At the r2SCAN meta-GGA level, KC4N3 [R-3c] shows a theoretical minimum direct energy gap of 4.18 eV.
According to HSE06 hybrid DFT, K2SnF6 [P21/c] has a theoretical minimum direct energy gap of 7.94 eV.
At the HSEsol level, lithium thallium iodide (Li3TlI4) [I-42m] shows a theoretical minimum direct energy gap of 4.01 eV and a ρ of 4.65 g/cm3.
According to HSE06 hybrid DFT, La2InSe4Cl [Pmc2_1] has a theoretical minimum direct energy gap of 1.65 eV.
According to r²SCAN+U, magnesium cobalt chromium oxide (MgCoCr4O8) [F-43m] has a theoretical minimum direct energy gap of 2.70 eV.
At the HSE06 hybrid DFT level, Zr8Mo4O15(O2)(PO4)8 [P1] shows a theoretical minimum direct energy gap of 4.72 eV and a ρ of 3.15 g/cm3.
According to HSE06 hybrid DFT, cesium copper fluoride (CsCuF4) [I4/mcm] has a theoretical minimum direct energy gap of 4.11 eV.
At the DFT (PBEsol) level, sodium lithium chloride (NaLi2Cl3) [P2_1/c] shows a theoretical minimum direct energy gap of 4.98 eV.